DFT results

According to DFT (r2SCAN), the La-Pd-Pt compound LaPd<sub>4</sub>Pt (Cmmm) has an elastic stiffness constant C<sub>11</sub> of 208 GPa, an elastic stiffness constant C<sub>12</sub> of 124 GPa, an elastic stiffness constant C<sub>13</sub> of 102 GPa, an elastic stiffness constant C<sub>22</sub> of 227 GPa, an elastic stiffness constant C<sub>23</sub> of 108 GPa and an elastic stiffness constant C<sub>33</sub> of 249 GPa.

At the DFT (r2SCAN) level, the strontium platinum tin arsenide Sr<sub>2</sub>Pt<sub>4</sub>Sn<sub>3</sub>As (P-4m2) shows an imaginary part of the interband dielectric function at 3 eV of 6.2 and an imaginary part of the interband dielectric function at 5 eV of 7.3.